Within DFT-HSE06, VW<sub>2</sub> (space group P-3m1) is found to have a density of states within about 0.2 eV of the Fermi energy of 0.486 states/eV per atom and a mean Fermi speed of 6.113 10⁵ m/s.
GaMn<sub>2</sub>Y<sub>2</sub> (space group Cmmm) was studied in DFT-r2SCAN, where its E<sub>f</sub> equals 0.04 eV/atom.
Within TPSS, MoCrB2 (space group Amm2) (remark: doubtful: it includes the strain energy of another functional's geometry) is found to have an E<sub>f</sub> of -0.50 eV/atom.
GaN<sub>4</sub>ScY<sub>2</sub> (space group Cmmm) was studied in r²SCANh, where its computed E<sub>g</sub> equals 1.70 eV.
BN<sub>3</sub>Sn<sub>4</sub> (space group Pm-3m) was studied in DFT-PBEsol, where its incompressibility equals 150 GPa.
Sc2Se3 (space group P21/m) was studied in ωB97X, where its computed E<sub>g</sub> equals 6.29 eV. In the lab, Sc2Se3 (Fddd) shows a band gap of 2.13 eV.
Within DFT-r2SCAN, CsNa<sub>2</sub>NbO<sub>4</sub> (space group I-42m) ((001)-plane biaxial strain: -2%) is found to have a length of lattice vector a of 5.887 Å, a cell parameter along the c axis of 8.116 Å, a crystallographic density D<sub>x</sub> of 3.964 g/cm3, an average nearest-neighbor distance ⟨d<sub>NN</sub>⟩ of 2.109 Å, a minimum first-shell distance around O of 1.854 Å and a longest O–X distance (X = first-shell neighbor) of 1.854 Å.
Within DFT (LDA), silver tetrathiotungstate (space group I-42m) is found to have a maximum zone-centre phonon frequency ω<sub>max</sub> of the modelled cell of 450.0 cm^-1.